amorphous In-Ga-Zn oxide (In:Ga:Zn = 2:1:2), In atom (bonded to 5 O; 3.20 Å from the defect) at an O vacancy holding two H (charge +2; as one H on metal and a hydroxyl; the missing O was bonded to 1 In, 1 Ga and 2 Zn; nearest metals Zn at 1.8 Å, Zn at 2.0 Å, Ga at 2.2 Å, In at 2.9 Å and Zn at 3.3 Å) by r²SCAN (remark: such values missed their lab check, which had only other elements; a learned potential made the glass) -> ¹¹⁵In nuclear quadrupole coupling constant (C_Q) 174 MHz, quadrupolar asymmetry 0.62
non-crystalline In–Ga–Zn oxide with [In]:[Ga]:[Zn] = 1:3:2, In atom (bonded to 5 O at 2.06 to 2.55 Å), defect-free, melt-quenched sample 3 by LAK on r2SCAN geometries (remark: such values missed their lab check, which had only other elements; a learned potential made the glass; the sign means little, as η is near 1) -> ¹¹⁵In nuclear quadrupole coupling constant (C_Q) 240 MHz
InGaZnO₄ (amorphous, quench rate = 3 K/ps), In atom (bonded to 6 O; 3.90 Å from the defect) at an O vacancy holding one H (charge +1; as H on metal; the missing O was bonded to 1 In, 1 Ga and 1 Zn; nearest metals In at 1.7 Å, Ga at 2.1 Å, Zn at 2.2 Å, Zn at 2.8 Å and Ga at 3.0 Å) by r²SCAN (remark: such values missed their lab check, which had only other elements; a learned potential made the glass) -> ¹¹⁵In nuclear quadrupole coupling constant (C_Q) 162 MHz, quadrupolar asymmetry 0.56
amorphous indium zinc oxide with an atomic In:Zn ratio of 2:1, In atom (bonded to 6 O; to 5 O without the defect; 2.79 Å from the defect) at interstitial H (charge -1; as a hydroxyl; nearest metals In at 2.5 Å, In at 2.8 Å, In at 2.8 Å, In at 3.1 Å and In at 3.4 Å) by LAK on r2SCAN geometries (remark: such values missed their lab check, which had only other elements; a learned potential made the glass; metals trap two of the electrons, and in HSE06 such forms are almost never as stable as charge +1; includes a lasting rearrangement of the glass) -> ¹¹⁵In nuclear quadrupole coupling constant (C_Q) 180 MHz
amorphous In-Ga oxide (In:Ga = 1:1), In atom (neighbours O at 2.08, 2.14, 2.26, 2.33 and 2.41 Å; H at 1.78 Å; nearest metal Ga at 2.92 Å; 1.78 Å from the defect) at interstitial H (charge -1; as H on metal; nearest metals In at 1.8 Å, Ga at 2.1 Å, In at 2.3 Å, Ga at 3.3 Å and In at 3.4 Å) by r²SCAN (remark: such values missed their lab check, which had only other elements; a learned potential made the glass; usually not the lowest form at this charge) -> ¹¹⁵In nuclear quadrupole coupling constant (C_Q) 331 MHz, quadrupolar asymmetry 0.53
amorphous In-Ga-Zn oxide (In:Ga:Zn = 4:2:3), In atom (bonded to 6 O; 2.61 Å from the defect) at interstitial H (charge -1; as a hydroxyl; nearest metals In at 2.6 Å, In at 2.7 Å, In at 3.0 Å, Zn at 3.0 Å and In at 3.2 Å) by r²SCAN (remark: such values missed their lab check, which had only other elements; a learned potential made the glass; metals trap two of the electrons, and in HSE06 such forms are almost never as stable as charge +1) -> ¹¹⁵In nuclear quadrupole coupling constant (C_Q) 162 MHz, quadrupolar asymmetry 0.58
amorphous indium gallium oxide with an atomic In:Ga ratio of 3:1, In atom (bonded to 6 O at 2.08 to 2.53 Å), defect-free, melt-quenched sample 1 by r²SCAN (remark: such values missed their lab check, which had only other elements; a learned potential made the glass) -> ¹¹⁵In nuclear quadrupole coupling constant (C_Q) 271 MHz, quadrupolar asymmetry 0.41
amorphous indium gallium oxide with an atomic In:Ga ratio of 1:2, In atom (bonded to 5 O; 3.14 Å from the defect) at an O vacancy holding two H (charge +2; as one H on metal and a hydroxyl; the missing O was bonded to 1 In and 2 Ga; nearest metals Ga at 1.8 Å, In at 2.1 Å, Ga at 2.2 Å, In at 3.3 Å and Ga at 3.6 Å) by LAK on r2SCAN geometries (remark: such values missed their lab check, which had only other elements; a learned potential made the glass; the structure isn't a minimum in HSE06) -> ¹¹⁵In nuclear quadrupole coupling constant (C_Q) -211 MHz
amorphous In-Ga-Zn oxide (In:Ga:Zn = 3:2:1), In atom (neighbours O at 2.13, 2.19, 2.20 and 2.30 Å; H at 1.77 Å; nearest metal Ga at 2.92 Å; 1.77 Å from the defect) at an O vacancy holding one H (charge -1; as H on metal; the missing O was bonded to 2 In and 1 Zn; nearest metals In at 2.0 Å, Zn at 2.3 Å, In at 2.5 Å, Ga at 2.8 Å and Ga at 3.4 Å) by r²SCAN (remark: such values missed their lab check, which had only other elements; a learned potential made the glass; it may ionize in a larger cell; metals trap two of the electrons, and in HSE06 such forms are almost never as stable as charge +1) -> ¹¹⁵In nuclear quadrupole coupling constant (C_Q) -317 MHz, quadrupolar asymmetry 0.15
amorphous In-Zn oxide (In:Zn = 1:1), In atom (bonded to 6 O; 2.62 Å from the defect) at interstitial H (charge -1; as a hydroxyl; nearest metals Zn at 2.3 Å, In at 2.5 Å, In at 2.6 Å, In at 2.8 Å and In at 2.8 Å) by r²SCAN (remark: such values missed their lab check, which had only other elements; a learned potential made the glass; metals trap two of the electrons, and in HSE06 such forms are almost never as stable as charge +1; includes a lasting rearrangement of the glass) -> ¹¹⁵In nuclear quadrupole coupling constant (C_Q) -195 MHz, quadrupolar asymmetry 0.39
non-crystalline In–Ga–Zn oxide with [In]:[Ga]:[Zn] = 2:1:1, In atom (bonded to 5 O; 3.80 Å from the defect) at interstitial H (charge -1; as H on metal; nearest metals Ga at 1.8 Å, In at 2.0 Å, Zn at 2.5 Å, In at 3.1 Å and Ga at 3.2 Å) by LAK on r2SCAN geometries (remark: such values missed their lab check, which had only other elements; a learned potential made the glass; usually not the lowest form at this charge) -> ¹¹⁵In nuclear quadrupole coupling constant (C_Q) -250 MHz
non-crystalline In–Ga–Zn oxide with [In]:[Ga]:[Zn] = 3:1:2, In atom (bonded to 5 O; to 4 O without the defect; 3.39 Å from the defect) at an O vacancy (charge +2; the missing O was bonded to 1 In, 1 Ga and 2 Zn; nearest metals Zn at 2.6 Å, Zn at 2.9 Å, Ga at 3.1 Å, In at 3.1 Å and In at 3.4 Å) by HSE06 on r2SCAN geometries (remark: such values missed their lab check, which had only other elements; a learned potential made the glass; includes a lasting rearrangement of the glass) -> ¹¹⁵In nuclear quadrupole coupling constant (C_Q) 294 MHz
In₂O₃ with an amorphous structure, In atom (bonded to 5 O; to 6 O without the defect; 2.52 Å from the defect) at an O vacancy (charge +2; the missing O was bonded to 3 In; nearest metals In at 2.5 Å, In at 2.7 Å, In at 2.8 Å, In at 2.9 Å and In at 3.6 Å) by r²SCAN (remark: such values missed their lab check, which had only other elements; a learned potential made the glass) -> ¹¹⁵In nuclear quadrupole coupling constant (C_Q) 264 MHz, quadrupolar asymmetry 0.12
non-crystalline In–Ga–Zn oxide with [In]:[Ga]:[Zn] = 5:1:6, In atom (bonded to 6 O at 2.09 to 2.60 Å), defect-free, melt-quenched sample 1 by r2SCAN with semicore states (remark: such values missed their lab check, which had only other elements; a learned potential made the glass) -> ¹¹⁵In nuclear quadrupole coupling constant (C_Q) 238 MHz
non-crystalline In–Ga–Zn oxide with [In]:[Ga]:[Zn] = 2:2:1, In atom (with a share of the trapped electrons; neighbours O at 2.11, 2.21, 2.27 and 2.27 Å; nearest metal Ga at 2.58 Å; 4.55 Å from the defect) at interstitial H (charge -1; as a hydroxyl; nearest metals Zn at 2.4 Å, Ga at 2.5 Å, In at 2.5 Å, In at 3.0 Å and Ga at 3.2 Å) by HSE06 on r2SCAN geometries (remark: such values missed their lab check, which had only other elements; a learned potential made the glass; it may ionize in a larger cell; metals trap two of the electrons, and in HSE06 such forms are almost never as stable as charge +1) -> ¹¹⁵In nuclear quadrupole coupling constant (C_Q) -360 MHz, quadrupolar asymmetry 0.47
amorphous In-Ga-Zn oxide (In:Ga:Zn = 10:1:1), In atom (bonded to 5 O; 2.44 Å from the defect) at interstitial H (charge -1; as a hydroxyl; nearest metals In at 2.4 Å, In at 2.5 Å, In at 2.5 Å, In at 2.6 Å and In at 3.1 Å) by LAK on r2SCAN geometries (remark: such values missed their lab check, which had only other elements; a learned potential made the glass; it may ionize in a larger cell; metals trap two of the electrons, and in HSE06 such forms are almost never as stable as charge +1; includes a lasting rearrangement of the glass) -> ¹¹⁵In nuclear quadrupole coupling constant (C_Q) 227 MHz
non-crystalline In–Ga–Zn oxide with [In]:[Ga]:[Zn] = 3:1:1, In atom (bonded to 6 O at 2.09 to 2.50 Å), defect-free, melt-quenched sample 4 by r2SCAN with semicore states (remark: such values missed their lab check, which had only other elements; a learned potential made the glass; the sign means little, as η is near 1) -> ¹¹⁵In nuclear quadrupole coupling constant (C_Q) 205 MHz